Simulation summary

compound & case & theory & remark & result \\
\hline
amorphous Si3N4 with 4.3 NH2 and 4.3 NH per nm² & reaction [C5H7O2]* + HfI4 → I* + [C5H7O2]HfI3 at a full inhibitor layer of acetylacetone (enol) (bound by Hacac + NH2* → C5H7O2* + NH3; 3.4 per nm²), 1.16 nm² cell, gas at 10 Pa & transition-state theory on rev-vdW-DF2//r²SCAN+rVV10 & not checked against measurements; a higher saddle may lie on the way; its edge-sharing tetrahedra may be unusually reactive; one patch of a glass that a learned potential made; the slab has a lower form; with estimated vibrations & Arrhenius activation energy for reaction from the adsorbed state (250 °C) 3.88 eV; lg(k/s⁻¹) for the reaction starting from the adsorbed state, 250 °C -24.3; lg(k_rev/s⁻¹), T = 250 °C -16.4; log10 of the reaction probability at 250 °C -31.6 \\
non-crystalline Al2O3 with 7.2 surface OH groups per square nanometer & reaction O-H* + MoO2Cl2 → O-MoO2Cl* + HCl at a full inhibitor layer of acetylacetone (enol) (bound by Hacac + OH* → C5H7O2* + H2O; 3.6 per nm²), at a gas pressure of 10 Pa, in a 1.11 nm² simulation cell & transition-state theory on optB88-vdW//r²SCAN+rVV10 & not checked against measurements; one patch of a glass that a learned potential made; the slab has a lower form; with estimated vibrations & Arrhenius activation energy for reaction from the adsorbed state (400 °C) 1.07 eV; lg(k/s⁻¹) for the reaction starting from the adsorbed state, 400 °C 4.1; lg(k_rev/s⁻¹), T = 400 °C 11.1; Arrhenius desorption energy E_des of the gaseous product, T = 400 °C 0.36 eV; log10 of the first-order rate constant for desorption of the gaseous product in s⁻¹ at 400 °C 12.6; log10 of the reaction probability at 400 °C -9.5 \\
bare Ru(0001) surface & reaction AlMe2(OiPr) → AlMe(OiPr)* + Me* (AlMe2(OiPr) = isopropoxodimethylaluminium) at a full inhibitor layer of aniline (bound by aniline → C6H6N* + ½ H2; 1.9 per nm²), at a gas pressure of 10 Pa, in a 1.57 nm² simulation cell & transition-state theory on rev-vdW-DF2//r²SCAN+rVV10 & not checked against measurements; with estimated vibrations & Arrhenius activation energy for reaction from the adsorbed state (250 °C) 0.67 eV; lg(k/s⁻¹) for the reaction starting from the adsorbed state, 250 °C 6.6; lg(k_rev/s⁻¹), T = 250 °C 10.7; log10 of the one-way (forward) rate per site in s⁻¹ at 250 °C, with no reverse reaction 4.3 \\
Cu2O(100) surface bearing 5.6 bridging OH groups per nm², representing the native oxide of copper & reaction O-H* + MoF6 → O-MoF5* + HF, at a gas pressure of 10 Pa, in a 1.43 nm² simulation cell & transition-state theory on HSE06-D3(BJ)//r²SCAN+rVV10 & r2SCAN+rVV10 missed its lab check on sticking probabilities; a spin crossing wasn't calculated; a structure isn't fully relaxed; an electron probably moves on adsorption; its electronic state is in doubt; the adsorbed molecule is an ion & Arrhenius activation energy for reaction from the adsorbed state (250 °C) 0.59 eV; lg(k/s⁻¹) for the reaction starting from the adsorbed state, 250 °C 5.9 \\
SiOCH model surface of methylated a-SiO2 (2.8 Si-CH3/nm², 1.4 OH/nm²) & reaction OH* + CF3C2H4SH → C3H4F3S* + H2O, at a gas pressure of 10 Pa, in a 1.45 nm² simulation cell & transition-state theory on ωB97M-V//r²SCAN+rVV10 & r2SCAN+rVV10 missed its lab check on sticking probabilities; one patch of a glass that a learned potential made; the slab may have a lower form & Arrhenius activation energy for reaction from the adsorbed state (250 °C) 1.76 eV; lg(k/s⁻¹) for the reaction starting from the adsorbed state, 250 °C -5.3; lg(k_rev/s⁻¹), T = 250 °C 2.1; log10 of the reaction probability at 250 °C -16.5 \\
bare Cu(111) surface & reaction CF3C2H4SH → C3H4F3S* + H* (by S-H scission), at a gas pressure of 10 Pa, in a 0.88 nm² simulation cell & transition-state theory on r²SCAN+rVV10 & this method missed its lab check on sticking probabilities & Arrhenius activation energy for reaction from the adsorbed state (250 °C) 0.28 eV; log10(A / s⁻¹) for the reaction from the adsorbed state at 250 °C 13.0; lg(k/s⁻¹) for the reaction starting from the adsorbed state, 250 °C 10.3; lg(k_rev/s⁻¹), T = 250 °C 2.5; log10 of the reaction probability at 250 °C 0.0 \\
non-crystalline Ta2O5 with 4.7 surface OH groups per square nanometer & reaction [C2H3O2]* + Ru(tmm)(CO)3 → [C2H3O2]Ru(tmm)(CO)2* + CO (Ru(tmm)(CO)3 = tricarbonyl(trimethylenemethane)ruthenium) at a full inhibitor layer of acetic acid (bound by AcOH + OH* → C2H3O2* + H2O; 3.9 per nm²), less one molecule per cell,, at a gas pressure of 10 Pa, in a 1.27 nm² simulation cell & transition-state theory on ωB97M-V//r²SCAN+rVV10 & not checked against measurements; from a constrained structure, not a true saddle; one patch of a glass that a learned potential made; the slab has a lower form; with estimated vibrations & Arrhenius activation energy for reaction from the adsorbed state (250 °C) 1.83 eV; lg(k/s⁻¹) for the reaction starting from the adsorbed state, 250 °C -4.9; lg(k_rev/s⁻¹), T = 250 °C 7.3; log10 of the reaction probability at 250 °C -11.9 \\
hydroxylated m-ZrO2(-111) with 4.5 bridging OH/nm² & reaction O-[C4H12NSi]* + Zr(NMe2)4 → O-Zr(NMe2)3* + [C4H12NSi]NMe2* (Zr(NMe2)4 = tetrakis(dimethylamido)zirconium) at a full inhibitor layer of bis(dimethylamino)dimethylsilane (bound by SiMe2(NMe2)2 + H* → SiC4H12N* + C2H7N; 2.3 per nm²), at a gas pressure of 10 Pa, in a 1.33 nm² simulation cell & transition-state theory on HSE06-D3(BJ)//r²SCAN+rVV10 & not checked against measurements; from a constrained structure, not a true saddle; the reference layer relaxed to a lower form; with estimated vibrations & Arrhenius activation energy for reaction from the adsorbed state (250 °C) 4.05 eV; lg(k/s⁻¹) for the reaction starting from the adsorbed state, 250 °C -32.2; log10 of the reaction probability at 250 °C -45.6 \\
bare TiN(100) surface & reaction TiCl4 → TiCl3* + Cl* at a full inhibitor layer of bis(dimethylamino)dimethylsilane (bound by SiMe2(NMe2)2 → SiC4H12N* + C2H6N*; 1.1 per nm²), at a gas pressure of 10 Pa, in a 1.78 nm² simulation cell & transition-state theory on rev-vdW-DF2//r²SCAN+rVV10 & not checked against measurements; with estimated vibrations & Arrhenius activation energy for reaction from the adsorbed state (250 °C) 0.33 eV; lg(k/s⁻¹) for the reaction starting from the adsorbed state, 250 °C 9.9; lg(k_rev/s⁻¹), T = 250 °C 8.2; log10 of the one-way (forward) rate per site in s⁻¹ at 250 °C, with no reverse reaction 4.2 \\
bare W(110) surface & reaction HfCp(NMe2)3 → C11H22HfN3* + H* (by C-H scission; HfCp(NMe2)3 = (cyclopentadienyl)tris(dimethylamido)hafnium) at a full inhibitor layer of 2,2,6,6-tetramethyl-3,5-heptanedione (enol) (bound by Hthd → C11H19O2* + ½ H2; 1.3 per nm²), at a gas pressure of 10 Pa, in a 1.48 nm² simulation cell & transition-state theory on rev-vdW-DF2//r²SCAN+rVV10 & not checked against measurements; with estimated vibrations & Arrhenius activation energy for reaction from the adsorbed state (250 °C) 0.88 eV; lg(k/s⁻¹) for the reaction starting from the adsorbed state, 250 °C -0.2; log10 of the reaction probability at 250 °C -14.7 \\
bare Mo(110) & reaction Ru(tmm)(CO)3 → C7H5O3Ru* + H* (by C-H scission; Ru(tmm)(CO)3 = tricarbonyl(trimethylenemethane)ruthenium) at a full inhibitor layer of acetic acid (bound by AcOH → C2H3O* + O* + ½ H2; 3.9 per nm²), 1.54 nm² cell, gas at 10 Pa & transition-state theory on r²SCAN+rVV10 & not checked against measurements; an unconfirmed saddle; the inhibitors move aside, over an unknown barrier; with estimated vibrations & Arrhenius activation energy for reaction from the adsorbed state (250 °C) 0.26 eV; log10(A / s⁻¹) for the reaction from the adsorbed state at 250 °C 10.6; lg(k/s⁻¹) for the reaction starting from the adsorbed state, 250 °C 8.1; lg(k_rev/s⁻¹), T = 250 °C 10.5; log10 of the reaction probability at 250 °C -5.5 \\
Si(100)-(2×1), with one OH and one H on each dimer, and every OH on the same side of the row & reaction O-[C3H9Si]* + Ru(EtCp)2 → O-Ru(EtCp)* + [C3H9Si]EtCp (Ru(EtCp)2 = bis(ethylcyclopentadienyl)ruthenium) at a full inhibitor layer of (dimethylamino)trimethylsilane (bound by SiMe3(NMe2) + H* → SiC3H9* + C2H7N; 3.4 per nm²), 1.18 nm² cell, gas at 10 Pa & transition-state theory on rev-vdW-DF2//r²SCAN+rVV10 & not checked against measurements; crowded by its periodic images; from a constrained structure, not a true saddle; with estimated vibrations & Arrhenius activation energy for reaction from the adsorbed state (250 °C) 6.69 eV; lg(k/s⁻¹) for the reaction starting from the adsorbed state, 250 °C -53.4 \\